SrHfGe$_{2}$O$_{7}$ (No. 5) was studied in r2SCAN, where its one-dimensional rms displacement of Sr atoms at 0 K equals 0.043 Å, its one-dimensional rms displacement of Hf atoms at 0 K equals 0.028 Å, its one-dimensional rms displacement of Ge atoms at 0 K equals 0.034 Å and its one-dimensional rms displacement of O atoms at 0 K equals 0.059 Å.

BaAg2SnSe3S (P1) was studied in r2SCAN+rVV10, where its one-dimensional rms displacement of Ag atoms at 0 K equals 0.055 Å, its one-dimensional rms displacement of Ba atoms at 0 K equals 0.044 Å, its one-dimensional rms displacement of Sn atoms at 0 K equals 0.040 Å, its one-dimensional rms displacement of Se atoms at 0 K equals 0.047 Å and its one-dimensional rms displacement of S atoms at 0 K equals 0.057 Å.

LiTlHPO$_{3}$ (No. 5) was studied in r2SCAN+rVV10, where its one-dimensional rms displacement of Li atoms at 0 K equals 0.082 Å, its one-dimensional rms displacement of Tl atoms at 0 K equals 0.044 Å, its one-dimensional rms displacement of H atoms at 0 K equals 0.136 Å, its one-dimensional rms displacement of P atoms at 0 K equals 0.050 Å and its one-dimensional rms displacement of O atoms at 0 K equals 0.069 Å.

Within r2SCAN+rVV10, Zn$_{5}$Te$_{4}$Se (No. 156) is found to have a one-dimensional rms displacement of Zn atoms at 0 K of 0.050 Å, a one-dimensional rms displacement of Te atoms at 0 K of 0.040 Å and a one-dimensional rms displacement of Se atoms at 0 K of 0.043 Å.

NaGe$_{3}$P$_{3}$ (No. 26) was studied in r2SCAN, where its one-dimensional rms displacement of Na atoms at 0 K equals 0.078 Å, its one-dimensional rms displacement of Ge atoms at 0 K equals 0.043 Å and its one-dimensional rms displacement of P atoms at 0 K equals 0.050 Å.

TiSn(PO$_{4}$)$_{2}$ (No. 11) was studied in r2SCAN, where its one-dimensional rms displacement of Ti atoms at 0 K equals 0.039 Å, its one-dimensional rms displacement of Sn atoms at 0 K equals 0.041 Å, its one-dimensional rms displacement of P atoms at 0 K equals 0.041 Å and its one-dimensional rms displacement of O atoms at 0 K equals 0.059 Å.

ZnSc$_{2}$GeO$_{6}$ (No. 146) was studied in r2SCAN, where its one-dimensional rms displacement of Zn atoms at 0 K equals 0.044 Å, its one-dimensional rms displacement of Sc atoms at 0 K equals 0.041 Å, its one-dimensional rms displacement of Ge atoms at 0 K equals 0.034 Å and its one-dimensional rms displacement of O atoms at 0 K equals 0.053 Å.

Nd$_{2}$(C$_{3}$H$_{2}$O$_{6}$)$_{3}$·6H$_{2}$O (No. 155) was studied in r2SCAN+rVV10, where its one-dimensional rms displacement of Nd atoms at 0 K equals 0.034 Å, its one-dimensional rms displacement of H atoms at 0 K equals 0.137 Å, its one-dimensional rms displacement of C atoms at 0 K equals 0.055 Å and its one-dimensional rms displacement of O atoms at 0 K equals 0.072 Å.

Within r2SCAN, Li2ZnGeS4 (Pc) is found to have a one-dimensional rms displacement of Li atoms at 0 K of 0.092 Å, a one-dimensional rms displacement of Zn atoms at 0 K of 0.049 Å, a one-dimensional rms displacement of Ge atoms at 0 K of 0.042 Å and a one-dimensional rms displacement of S atoms at 0 K of 0.054 Å.

Rb$_{2}$CdP$_{2}$O$_{7}$ (No. 14) was studied in r2SCAN, where its one-dimensional rms displacement of Rb atoms at 0 K equals 0.054 Å, its one-dimensional rms displacement of Cd atoms at 0 K equals 0.041 Å, its one-dimensional rms displacement of P atoms at 0 K equals 0.046 Å and its one-dimensional rms displacement of O atoms at 0 K equals 0.066 Å.

Li$_{3}$VO$_{4}$·6H$_{2}$O (No. 146) was studied in r2SCAN, where its one-dimensional rms displacement of Li atoms at 0 K equals 0.089 Å, its one-dimensional rms displacement of V atoms at 0 K equals 0.045 Å, its one-dimensional rms displacement of O atoms at 0 K equals 0.071 Å and its one-dimensional rms displacement of H atoms at 0 K equals 0.130 Å.

ZnInGaTe2Se2 (C2) was studied in r2SCAN+rVV10, where its one-dimensional rms displacement of Zn atoms at 0 K equals 0.050 Å, its one-dimensional rms displacement of In atoms at 0 K equals 0.042 Å, its one-dimensional rms displacement of Ga atoms at 0 K equals 0.046 Å, its one-dimensional rms displacement of Te atoms at 0 K equals 0.041 Å and its one-dimensional rms displacement of Se atoms at 0 K equals 0.045 Å.

Within r2SCAN+rVV10, Cu$_{2}$CdSnTe$_{2}$S$_{2}$ (No. 42) is found to have a one-dimensional rms displacement of Cu atoms at 0 K of 0.055 Å, a one-dimensional rms displacement of Cd atoms at 0 K of 0.047 Å, a one-dimensional rms displacement of Sn atoms at 0 K of 0.040 Å, a one-dimensional rms displacement of Te atoms at 0 K of 0.040 Å and a one-dimensional rms displacement of S atoms at 0 K of 0.053 Å.

MgRhF$_{6}$ (No. 149) was studied in r2SCAN, where its one-dimensional rms displacement of Mg atoms at 0 K equals 0.052 Å, its one-dimensional rms displacement of Rh atoms at 0 K equals 0.033 Å and its one-dimensional rms displacement of F atoms at 0 K equals 0.062 Å.

Ta3P6TeO24 (R3) was studied in r2SCAN, where its one-dimensional rms displacement of Ta atoms at 0 K equals 0.029 Å, its one-dimensional rms displacement of P atoms at 0 K equals 0.041 Å, its one-dimensional rms displacement of Te atoms at 0 K equals 0.035 Å and its one-dimensional rms displacement of O atoms at 0 K equals 0.065 Å.